DFT results

## Cu(100) bearing 3.9 terrace I per nm², etch step *CuI + *I → CuI2(g) (the Cu is an adatom, and takes I from the terrace), 1.01 nm² cell
rev-vdW-DF2//r2SCAN+rVV10 results
remark: not checked against measurements
ΔE_rxn (to adsorbed products): -0.02 eV
E_rxn to the adsorbed product (lowest-energy configuration found): -0.31 eV

## Si-rich hydrogenated amorphous silicon nitride (a-SiN:H, 13 at.% H, Si52N56H16 supercell), reaction Si-N + HF → Si-F + H-N of one molecule with one Si-N bond, at one 1.75 Å bond picked for a low transition state, with the attacked Si bonded to 3 N and 1 Si, and the leaving N to 3 Si at angles of 113° and 116° to the bond
r2SCAN+rVV10 results
remark: this method missed its lab check on reaction energies; the glass is a bond-switching model; the attacked bond doesn't fully break
product-state energy with the free molecule plus empty glass as the zero of energy (negative = more stable): -0.91 eV

## clean Si(001)-2×1 with −1.5% in-plane biaxial strain, reaction Sn (second layer) + Si (top layer) → Sn (top layer) + Si (second layer) (direct exchange between the top two layers; the two bonded atoms swap places directly, with no adatom or vacancy to help), 2.29 nm² cell
HSE06-D3(BJ)//r2SCAN+rVV10 results
remark: not checked against measurements; a bare dimer is flat rather than buckled in some state
reaction energy (ΔE_rxn): -0.45 eV
reaction energy to the product at the most stable site found: -0.75 eV

## hydroxylated monoclinic ZrO2(-111), with 4.5 bridging OH per nm², reaction SiMe3(NMe2) → SiMe3* + NMe2* (SiMe3(NMe2) = (dimethylamino)trimethylsilane), 1.33 nm² cell
r2SCAN+rVV10 results
remark: not checked against measurements
annealed-surface reaction energy, separated reactants to adsorbed products: -0.87 eV

## dissociation of adsorbed Ta(CH3O)3(NH2) to adsorbed Ta(CH3O)3 and NH2 on N-terminated ε-TaN(10-11)
r2SCAN+rVV10//rev-vdW-DF2 results
remark: this method puts whole depositions too far uphill
reaction energy with each species adsorbed separately: -0.21 eV

## Si(111) whose top-layer Si atoms each carry one H, etch step (*Si)2SiBr2 + Br(g) → (*Si)SiBr3 + *Si• (Br• breaking the Si-Si back bond; once the site has reacted with 1 HBr), 1.15 nm² cell
HSE06-D3(BJ)//r2SCAN+rVV10 results
remark: not checked against measurements; the path was followed in a higher electronic state; without the halogen atom's spin-orbit coupling
reaction energy from the separated reactants to the product: -1.05 eV

## hydrogenated a-SiCN containing 39 atom % H (Si36N22C28H54 supercell), reaction Si-N + H2O → Si-OH + H-N of one molecule with one Si-N bond, at one 1.75 Å bond picked for a low transition state, with the attacked Si bonded to 1 H and 3 N, and the leaving N to 3 Si at angles of 113° and 122° to the bond
r2SCAN+rVV10 results
remark: this method missed its lab check on reaction energies; the glass is a bond-switching model
product-state energy with the free molecule plus empty glass as the zero of energy (negative = more stable): -0.22 eV

## elementary step C2H4* → CH2CH* + H* on C-covered Ir(111) with 3.9 preadsorbed C atoms per nm², 1.03 nm² cell
r2SCAN+rVV10//rev-vdW-DF2 results
remark: not checked against measurements; the layer rearranges into a lower form than its reference; the search may have missed a lower arrangement of the layer
reaction energy with each species adsorbed separately: -0.01 eV

## elementary step AlH3* + CuI* → AlH3I* + Cu* on Al-terminated θ-CuAl2(001)
optB88-vdW//rev-vdW-DF2 results
remark: this method puts whole depositions too far uphill; the surface itself rearranges
reaction energy with each species adsorbed separately: 0.10 eV

## amorphous Si2N2O functionalized with NH2 at 1.7/nm², OH at 3.4/nm² and NH at 3.4/nm², reaction O-H* + SiH3Me → O-SiH2Me* + H2 (SiH3Me = methylsilane), 1.18 nm² cell
optB88-vdW//r2SCAN+rVV10 results
remark: not checked against measurements; its edge-sharing tetrahedra may be unusually reactive; one patch of a glass that a learned potential made; the gaseous product is hardly bound there; the slab has a lower form
reaction energy from the separated reactants to the adsorbed products: -1.14 eV

## clean Mo(110) surface, reaction SiH3(NiPr2) → SiH2(NiPr2)* + H* (SiH3(NiPr2) = (diisopropylamino)silane), 1.12 nm² cell
RPBE//r2SCAN+rVV10 results
remark: not checked against measurements
reaction energy from the separated reactants to the adsorbed products: -2.11 eV

## CC(O)CHCO(a) → CHC(C)O(a) + CO(a) on the rhodium (211) surface
r2SCAN+rVV10//rev-vdW-DF2 results
remark: not checked against measurements; the slab's lower magnetic state isn't used
reaction energy with each species adsorbed separately: -0.77 eV

## amorphous SiO2 surface bearing 4.1 OH groups per nm², reaction O-[C4H12NSi]* + RuCp2 → O-Ru(C5H5)* + [C4H12NSi]C5H5 (RuCp2 = bis(cyclopentadienyl)ruthenium) at a full inhibitor layer of bis(dimethylamino)dimethylsilane (bound by SiMe2(NMe2)2 + H* → SiC4H12N* + C2H7N; 2.1 per nm²), less one molecule per cell,, 1.45 nm² cell
optB88-vdW//r2SCAN+rVV10 results
remark: not checked against measurements; one patch of a glass that a learned potential made; the reference layer relaxed to a lower form; the slab has a lower form
reaction energy from the separated reactants to the adsorbed products: 1.99 eV
ΔE_rxn (separated reactants → separated products): 3.46 eV

## the reaction ring-C6* → chain-C6* on Al/Ni-terminated NiAl(110), chain-C6: a chain of bare carbon atoms, ring-C6: a ring of bare carbon atoms
r2SCAN+rVV10//rev-vdW-DF2 results
remark: not checked against measurements
reaction energy with each species adsorbed separately: -1.35 eV

## SiH2N(CH3)2(a) → SiHN(CH3)2(a) + H(a) on NiSi(111)-Ni/Si
optB88-vdW//rev-vdW-DF2 results
remark: not checked against measurements
reaction energy with each species adsorbed separately: -0.39 eV

## GaN (10-10) surface, otherwise clean, reaction CH3* + H* → CH4(g) (recombinative desorption) at two top atoms that surface each other across a trough (Ga-CH3 and N-H), 1.32 nm² cell
rev-vdW-DF2//r2SCAN+rVV10 results
remark: not checked against measurements
ΔE to the non-interacting products (reaction energy): 0.97 eV
reaction energy with products still adsorbed: 0.78 eV
desorption energy of the volatile product: 0.19 eV

## a-SiOₓ (x = 1.5, Si44O66 model), reaction Si-Si + NH3 → Si-NH2 + H-Si of one molecule with one Si-Si bond, at one 2.42 Å bond picked for a low transition state, with the attacked Si bonded to 2 O and 2 Si, and the leaving Si to 2 O and 2 Si at angles of 102°, 111° and 117° to the bond
PBE0-D3(BJ) on r2SCAN+rVV10 geometries results
remark: the same calculation in r2SCAN+rVV10 missed its lab check on reaction energies; the glass is a bond-switching model
product-state energy with the free molecule plus empty glass as the zero of energy (negative = more stable): -1.14 eV

## NH2/NH-terminated amorphous Si3N4 (4.3 NH2/nm², 4.3 NH/nm²), reaction B2H6 → B2H6* (in which its B-H bond parts), 1.16 nm² cell
HSE06-D3(BJ)//r2SCAN+rVV10 results
remark: not checked against measurements; its edge-sharing tetrahedra may be unusually reactive; one patch of a glass that a learned potential made; other bonds change too; the slab has a lower form
reaction energy from the separated reactants to the adsorbed products: -1.04 eV

## splitting of the cyclic adsorbate CH2CH2CHCHCH into adsorbed CpH and one hydrogen adatom on the silicon-terminated (110) facet of Mo3Si
rev-vdW-DF2 results
remark: not checked against measurements
reaction energy with each species adsorbed separately: 0.28 eV

## the reaction SiH2CH3* → CH3* + SiH2* on Ru/Si-terminated CsCl-type RuSi(110)
RPBE//rev-vdW-DF2 results
remark: not checked against measurements
reaction energy with each species adsorbed separately: 1.07 eV

## CHCCCHCHC(a) → CCHCHCCC(a) + H(a) on IrAl(110)-Al/Ir
optB88-vdW//rev-vdW-DF2 results
remark: not checked against measurements
reaction energy with each species adsorbed separately: -0.14 eV

## bond scission of adsorbed CH2NH2 that gives CHNH2* and H* on tungsten (110)
rev-vdW-DF2 results
remark: not checked against measurements
reaction energy with each species adsorbed separately: -0.42 eV

## C-N bond scission in adsorbed CN to give C* + N* on Al/Co-terminated CoAl(110)
optB88-vdW//rev-vdW-DF2 results
remark: not checked against measurements
reaction energy with each species adsorbed separately: 0.12 eV

## the reaction AlHI2* → AlI2* + H* on Al-terminated γ-TiAl(110)
rev-vdW-DF2 results
remark: this method puts whole depositions too far uphill
reaction energy with each species adsorbed separately: -0.47 eV